Simulation summary

At the DFT (PBEsol) level, La3FeAl2O9 (P4/mmm) (+2% biaxial strain in the (110) plane, other dimensions held) shows an average nearest-neighbor distance of 2.061 Å, a shortest bond length from Al to its first coordination sphere of 1.905 Å and a longest center-to-vertex distance in the Al coordination polyhedron of 1.925 Å.
According to DFT (PBE), MgNi2In (Fm-3m) (on the lattice of MgAg2In) has an average nearest-neighbor distance of 2.930 Å and an average Ni-site bond length (8 nearest neighbors) of 2.930 Å.
According to DFT (PBEsol), Mg2Pt (P6222) (on the lattice of Mg2Ni) has an average nearest-neighbor distance of 2.624 Å and an average Pt-site bond length (10 nearest neighbors) of 2.635 Å.
At the DFT (PBE) level, Ni3In2 (R-3m) (+3.6% shear strain between [11-20] and [1-100]) shows an average nearest-neighbor distance of 2.593 Å, a shortest bond length from In to its first coordination sphere of 2.608 Å and a longest center-to-vertex distance in the In coordination polyhedron of 2.731 Å.
At the PBE+D3(BJ) level, 2H beta-GaSe (+2% biaxial strain in the (0001) plane, other dimensions held) shows an average nearest-neighbor distance of 2.476 Å, a shortest bond length from Ga to its first coordination sphere of 2.451 Å and a longest center-to-vertex distance in the Ga coordination polyhedron of 2.500 Å.
According to DFT (PBEsol), a freestanding sheet of WMoSe4 (+3% biaxial strain in its plane) has an average nearest-neighbor distance of 2.537 Å, a height difference Δz between the highest and lowest atoms of 3.268 Å, a shortest bond length from W to its first coordination sphere of 2.535 Å and a longest center-to-vertex distance in the W coordination polyhedron of 2.541 Å.
According to DFT (PBEsol), MnFePtNi9 (P4mm) (+4.5% shear strain between [001] and [110]) has an average nearest-neighbor distance of 2.439 Å, a shortest bond length from Mn to its first coordination sphere of 2.440 Å and a longest center-to-vertex distance in the Mn coordination polyhedron of 2.534 Å.
According to DFT (PBEsol), HfNbTi2O8 (Cmm2) (+1.5% shear strain between [100] and [001]) has an average nearest-neighbor distance of 1.976 Å, a shortest bond length from Hf to its first coordination sphere of 2.053 Å and a longest center-to-vertex distance in the Hf coordination polyhedron of 2.081 Å.
According to DFT (PBEsol), RuNiAl4 (R-3m) (+3% biaxial strain in the (10-10) plane, other dimensions held) has an average nearest-neighbor distance of 2.506 Å, a shortest bond length from Ru to its first coordination sphere of 2.521 Å and a longest center-to-vertex distance in the Ru coordination polyhedron of 2.601 Å.
According to DFT (PBE), KCO2 (Pbam) (+1.5% shear strain between [010] and [001]) has an average nearest-neighbor distance of 1.660 Å, a shortest bond length from O to its first coordination sphere of 1.264 Å and a longest center-to-vertex distance in the O coordination polyhedron of 1.269 Å.
According to r2SCAN meta-GGA, TiNbN2 (Imma) (on the lattice of ZrNbN2) has an average nearest-neighbor distance of 2.230 Å and an average Ti-site bond length (6 nearest neighbors) of 2.231 Å.
According to DFT (PBE), CoCu (C2/m) (+3.38% shear strain between [001] and [010]) has an average nearest-neighbor distance of 2.440 Å, a shortest bond length from Cu to its first coordination sphere of 2.458 Å and a longest center-to-vertex distance in the Cu coordination polyhedron of 2.644 Å.
At the DFT (PBEsol) level, CdZnSe2 (R3m) (on the lattice of CdZnS2) shows an average nearest-neighbor distance of 2.383 Å and an average Se-site bond length (4 nearest neighbors) of 2.429 Å.
According to DFT (PBEsol), Ir3Cu5 (Cmm2) (on the lattice of Ir3Co5) has an average nearest-neighbor distance of 2.495 Å and an average Cu-site bond length (12 nearest neighbors) of 2.558 Å.
According to DFT (PBEsol), SnAs (Fm-3m) (on the lattice of SnP) has an average nearest-neighbor distance of 2.757 Å and an average As-site bond length (6 nearest neighbors) of 2.757 Å.
According to DFT-LDA, TiMo3N4 (P-3m1) (+2% biaxial strain in the (0001) plane, other dimensions held) has an average nearest-neighbor distance of 2.147 Å, a shortest bond length from Ti to its first coordination sphere of 2.171 Å and a longest center-to-vertex distance in the Ti coordination polyhedron of 2.171 Å.
According to DFT (PBE), Sr3NbTi2O9 (P4/mmm) (-4.5% biaxial strain in the (001) plane, other dimensions held) has an average nearest-neighbor distance of 2.073 Å, a shortest bond length from Nb to its first coordination sphere of 1.904 Å and a longest center-to-vertex distance in the Nb coordination polyhedron of 2.010 Å.
According to r2SCAN meta-GGA, TaVCN (Pmm2) (+1.5% uniaxial strain along [100], other dimensions held) has an average nearest-neighbor distance of 2.162 Å, a shortest bond length from Ta to its first coordination sphere of 2.191 Å and a longest center-to-vertex distance in the Ta coordination polyhedron of 2.255 Å.
According to DFT (PBE), GaAl2P3 (P3m1) (on the lattice of GaAl2As3) has an average nearest-neighbor distance of 2.481 Å and an average P-site bond length (4 nearest neighbors) of 2.484 Å.
At the rev-vdW-DF2 level, SnCdO2 (Imma) (on the lattice of SnZnO2) shows an average nearest-neighbor distance of 2.191 Å and an average Cd-site bond length (4 nearest neighbors) of 2.239 Å.
According to PBE+D3(BJ), MoVS4 (P-6m2) (+3% biaxial strain in the (0001) plane, other dimensions held) has an average nearest-neighbor distance of 2.395 Å, a shortest bond length from V to its first coordination sphere of 2.371 Å and a longest center-to-vertex distance in the V coordination polyhedron of 2.371 Å.
According to DFT (PBEsol), CdZnGa4O8 (F-43m) (on the lattice of CdZnAl4O8) has an average nearest-neighbor distance of 1.944 Å and an average Ga-site bond length (6 nearest neighbors) of 1.956 Å.
At the DFT (PBE) level, PdCrO2 (R-3m) (+1.2% shear strain between [0001] and [1-100]) (remark: not the ground state) shows an average nearest-neighbor distance of 1.994 Å, a shortest bond length from Cr to its first coordination sphere of 1.983 Å and a longest center-to-vertex distance in the Cr coordination polyhedron of 1.985 Å.
At the DFT (PBEsol) level, V3AlC2 (P63/mmc) (on the lattice of Mo3AlC2) shows an average nearest-neighbor distance of 2.195 Å and an average distance from the V site to its first coordination shell of 2.087 Å.
According to r2SCAN meta-GGA, NaAgSc2Te2Se2 (P4/mmm) (+1.8% shear strain between [110] and [001]) has an average nearest-neighbor distance of 2.859 Å, a shortest bond length from Sc to its first coordination sphere of 2.859 Å and a longest center-to-vertex distance in the Sc coordination polyhedron of 2.938 Å.
According to DFT (PBEsol), MnFePtPd (Cmmm) has an average nearest-neighbor distance of 2.603 Å, a unit-cell edge length a of 7.645 Å, a b lattice parameter of 10.58 Å, a length of lattice vector c of 2.726 Å and an average Pd-site bond length (12 nearest neighbors) of 2.723 Å.
At the DFT (PBE) level, In2CN (R-3m) (on the lattice of Sc2CN) shows an average nearest-neighbor distance of 2.295 Å and an average In-site bond length (6 nearest neighbors) of 2.300 Å.
At the DFT (PBEsol) level, Pb4GeSeTe4 (R3m) (+1.6% biaxial strain in the (0001) plane, other dimensions held) shows an average nearest-neighbor distance of 3.095 Å, a shortest bond length from Se to its first coordination sphere of 3.011 Å and a longest center-to-vertex distance in the Se coordination polyhedron of 3.019 Å.
According to DFT (PBE), KO3Cl (R3m) (on the lattice of KO3Br) has an average nearest-neighbor distance of 1.794 Å and an average Cl-site bond length (3 nearest neighbors) of 1.512 Å.
At the DFT (PBEsol) level, Na2VOsO6 (R-3m) (on the lattice of Na2NbOsO6) shows an average nearest-neighbor distance of 2.089 Å and an average V-site bond length (6 nearest neighbors) of 1.927 Å.
According to DFT (PBEsol), Ca2SeTe (P-6m2) (on the lattice of Mn2SeTe) has an average nearest-neighbor distance of 2.668 Å and an average Ca-site bond length (7 nearest neighbors) of 2.728 Å.
At the DFT (PBEsol) level, Li4NaF5 (I4/mmm) (+1.12% shear strain between [001] and [100]) shows an average nearest-neighbor distance of 1.969 Å, a shortest bond length from Li to its first coordination sphere of 1.929 Å and a longest center-to-vertex distance in the Li coordination polyhedron of 2.222 Å.